Q: What does HSE06 on r²SCAN geometries give for a Ga atom (bonded to 4 O; 3.17 Å from the defect) at interstitial H (charge -1; as a hydroxyl; nearest metals Zn at 2.4 Å, Ga at 2.4 Å, Zn at 2.4 Å, Zn at 2.6 Å and Ga at 3.2 Å) in amorphous Ga-Zn oxide (Ga:Zn = 1:1) (remark: such values missed their lab check; a learned potential made the glass; metals trap two of the electrons; includes a lasting rearrangement of the glass)?
A: The nuclear quadrupole coupling constant C_Q of ⁷¹Ga is 16.9 MHz.

Q: What does LAK on r²SCAN geometries give for a Ga atom (bonded to 5 O; 3.84 Å from the defect) at interstitial H (charge -1; as H on metal; nearest metals Ga at 1.5 Å, Ga at 2.6 Å, Ga at 2.6 Å, Ga at 2.7 Å and Ga at 3.4 Å) in am-Ga$_{2}$O$_{3}$ (remark: such values missed their lab check; a learned potential made the glass; usually not the lowest form at this charge)?
A: The nuclear quadrupole coupling constant C_Q of ⁷¹Ga is 23.4 MHz.

Task: estimate the LAK on r²SCAN geometries result for a Ga atom (bonded to 4 O; 3.97 Å from the defect) at an O vacancy (charge 0; the missing O was bonded to 1 Ga and 2 Zn; nearest metals Zn at 1.3 Å, Ga at 1.6 Å, Zn at 2.2 Å, Zn at 3.4 Å and Ga at 3.4 Å) in a-GaZnO (Ga:Zn = 1:2) (remark: such values missed their lab check; a learned potential made the glass).
Answer: nuclear quadrupole coupling constant C_Q of ⁷¹Ga 11.4 MHz

Q: What does HSE06 on r²SCAN geometries give for a Ga atom (bonded to 4 O; 3.70 Å from the defect) at interstitial H (charge -1; as H on metal; nearest metals Ga at 1.6 Å, In at 2.1 Å, Ga at 3.0 Å, Ga at 3.0 Å and Ga at 3.3 Å) in a-InGaO (In:Ga = 1:5) (remark: such values missed their lab check; a learned potential made the glass; usually not the lowest form at this charge)?
A: The nuclear quadrupole coupling constant C_Q of ⁷¹Ga is 29.9 MHz.